Crystal; Space group; System; Method; Remark; Highest zone-center phonon frequency [cm-1]
V2SnO6; C2/c; -; MACE-MPA-0 (machine-learned potential); without LO-TO splitting; 852
trigonal Sn4TeS7; P3m1, No. 156; under biaxial strain of -1.5% in the (0001) plane; rVV10; without LO-TO splitting; 306
orthorhombic Sc4AsTe3; Cmmm, No. 65; -; PET-OMAD-S (machine-learned potential); without LO-TO splitting; 251
HfTiLiCuSn4; Pmm2; -; PET-OMat-S (machine-learned potential); without LO-TO splitting; 427
MgNi2B2; I4/mmm; -; DFT-r2SCAN; without LO-TO splitting; 697
Ge6O; P-31m; -; DFT-PBEsol; without LO-TO splitting; 172
rock-salt yttrium mononitride; Fm-3m, No. 225; under biaxial strain of -0.8% in the (110) plane; SOGGA; without LO-TO splitting; 223
orthorhombic Ga4Sb4P5As3; Pmm2, No. 25; -; PET-OMat-S (machine-learned potential); without LO-TO splitting; 297
Ga3Se2S; P3m1; -; PET-OMat-S+D3(BJ) (machine-learned potential); without LO-TO splitting; 332
monoclinic CoPdFe6Pt2Ni6; Cm, No. 8; -; PET-OMat-S (machine-learned potential); without LO-TO splitting; 295
rhombohedral Ti2Al5; R-3m, No. 166; -; EAM (force field); without LO-TO splitting; 287
cubic LiHfIrSn; F-43m, No. 216; -; PET-OMat-S (machine-learned potential); without LO-TO splitting; 366